Computed values

At the LDA (VWN) level, trigonal Hf3Nb3C4 (P3m1, #156) (at 5 GPa) shows a mean density of states in a window of roughly ±0.2 eV centred on EF of 0.506 states/eV per atom.